Computed values

α-alumina (#167), copper at an interstitial site (Cu_i), net spin 0 μB at charge +1 and 1 μB at charge 0; DD-r2SCAN (remark: one charge is never the lowest (negative U)); ΔQ in the one-dimensional configuration coordinate diagram (+1/0): 2.92 amu^½ Å; max. atomic displacement, +1/0: 0.29 Å